Simulation summary

At the ωB97M-V/SMD//B3LYP-D4 level, aqueous Ge-O scission with F⁻ as the etching species (Ge(SiH$_3$)$_3$-OH cluster for SiGe) (3 additional explicit water molecules, 1 M etchant, associative mechanism) (remark: this method missed its lab check; the change with temperature is unreliable; rough, as its top isn't a saddle) shows a Gibbs free energy of activation ΔG‡ at 80 °C for the greatest climb from the reactants or any previously reached minimum of 91.2 kJ mol⁻¹ and a log10 of the Eyring rate constant per bond (s⁻¹) at 80 °C and 1 M etchant of -0.6. According to ωB97M-V/SMD//B3LYP-D4, the aqueous Si(OH)$_3$-GeH$_3$ + NH$_2$O⁻ reaction (Si–Ge cleavage, SiGe cluster model) (3 additional explicit water molecules, 1 M etchant, associative mechanism) (remark: this method missed its lab check; the change with temperature is unreliable; ωB97M-V's barriers for Ge and SiGe are far above those from measured etch rates) has a Gibbs free energy of activation ΔG‡ at 80 °C for the greatest climb from the reactants or any previously reached minimum of 42.7 kJ mol⁻¹ and a log10 of the Eyring rate constant per bond (s⁻¹) at 80 °C and 1 M etchant of 6.5. According to ωB97M-V/SMD//B3LYP-D4, H$_3$PO$_4$-facilitated water attack on cluster-modeled SiGe (Ge(SiH$_3$)$_3$-SiH$_3$) with Ge-Si bond rupture in an aqueous medium (3 extra explicit H2O, [etchant] = 1 M, direct route, no adduct) (remark: this method missed its lab check; the change with temperature is unreliable; ωB97M-V's barriers for Ge and SiGe are far above those from measured etch rates) has a Gibbs free energy of activation ΔG‡ at 80 °C for the greatest climb from the reactants or any previously reached minimum of 208.7 kJ mol⁻¹, a log10 of the Eyring rate constant per bond (s⁻¹) at 80 °C and 1 M etchant of -18.0, a Gibbs free energy of activation ΔG‡ at 160 °C for the greatest climb from the reactants or any previously reached minimum of 222.1 kJ mol⁻¹ and a log10 of the Eyring rate constant per bond (s⁻¹) at 160 °C and 1 M etchant of -13.8. According to ωB97M-V/SMD//B3LYP-D4, the aqueous cleavage of the Ge-Si bond of GeH(OH)2-SiH3 (a cluster model of SiGe) by water (helped by H3PO4) (3 further explicit waters, etchant at 1 mol/L, direct path with no adduct) (remark: this method missed its lab check; the change with temperature is unreliable; ωB97M-V's barriers for Ge and SiGe are far above those from measured etch rates) has a Gibbs free energy of activation ΔG‡ at 80 °C for the greatest climb from the reactants or any previously reached minimum of 177.7 kJ mol⁻¹, a log10 of the Eyring rate constant per bond (s⁻¹) at 80 °C and 1 M etchant of -13.4, a Gibbs free energy of activation ΔG‡ at 160 °C for the greatest climb from the reactants or any previously reached minimum of 195.2 kJ mol⁻¹ and a log10 of the Eyring rate constant per bond (s⁻¹) at 160 °C and 1 M etchant of -10.6. According to ωB97M-V/SMD//B3LYP-D4, F⁻ attack on the germanium model cluster GeH$_2$(GeH$_3$)-GeH$_3$ with Ge–Ge bond rupture in aqueous solution (4 extra explicit H2O, [etchant] = 1 M, direct route, no adduct) (remark: this method missed its lab check; the change with temperature is unreliable; ωB97M-V's barriers for Ge and SiGe are far above those from measured etch rates) has a Gibbs free energy of activation ΔG‡ at 80 °C for the greatest climb from the reactants or any previously reached minimum of 163.7 kJ mol⁻¹ and a log10 of the Eyring rate constant per bond (s⁻¹) at 80 °C and 1 M etchant of -11.3. According to ωB97M-V/SMD//B3LYP-D4, WO$_2$(OH)–OWO$_2$OH + H2O (aqueous W–O cleavage, WO$_3$ cluster model) (hydrolytic cleavage in neat water with 2 additional explicit waters) (remark: this method missed its lab check; the change with temperature is unreliable; rough, as its top isn't a saddle; the metal has fewer neighbors than in many solids, so may react far more easily than its film; the metal may hold too few waters; ωB97M-V's barriers on metals are below measured ones; forms with a further bridge, which can be much lower, were left out) has a Gibbs free energy of activation ΔG‡ at 80 °C for the greatest climb from the reactants or any previously reached minimum of 24.6 kJ mol⁻¹, a log10 of the Eyring rate constant per bond (s⁻¹) in pure water at 80 °C of 9.2, a Gibbs free energy of activation ΔG‡ at 160 °C for the greatest climb from the reactants or any previously reached minimum of 25.5 kJ mol⁻¹ and a log10 of the Eyring rate constant per bond (s⁻¹) in pure water at 160 °C of 9.9. At the ωB97M-V/SMD//B3LYP-D4 level, F⁻-induced Si–N bond scission in Si(OH)$_3$-NHSiH$_3$ (a cluster representing silicon nitride) in water (4 additional explicit water molecules, 1 M etchant, associative mechanism) (remark: this method missed its lab check; the change with temperature is unreliable; ωB97M-V's Si-N barriers are far below those from measured etch rates) shows a Gibbs free energy of activation ΔG‡ at 80 °C for the greatest climb from the reactants or any previously reached minimum of 71.7 kJ mol⁻¹ and a log10 of the Eyring rate constant per bond (s⁻¹) at 80 °C and 1 M etchant of 2.3. According to ωB97M-V/SMD//B3LYP-D4, the reaction in which HF, acting with H$_3$PO$_4$, splits the Si–O bond of Si(CH$_3$)(OH)$_2$–OSi(OH)$_3$ (a cluster model of a low-dielectric-constant organosilicate) in water (explicit solvation by 3 extra waters, 1 molar etchant in preassociated form, associative channel) (remark: this method missed its lab check; the change with temperature is unreliable) has a Gibbs free energy of activation ΔG‡ at 80 °C for the greatest climb from the reactants or any previously reached minimum of 80.2 kJ mol⁻¹, a log10(k$_{Eyring}$/s⁻¹) per bond at 80 °C with 1 mol/L pre-associated etchant of 1.0, a Gibbs free energy of activation ΔG‡ at 160 °C for the greatest climb from the reactants or any previously reached minimum of 100.7 kJ mol⁻¹ and a log10(k$_{Eyring}$/s⁻¹) per bond at 160 °C with 1 mol/L pre-associated etchant of 0.8.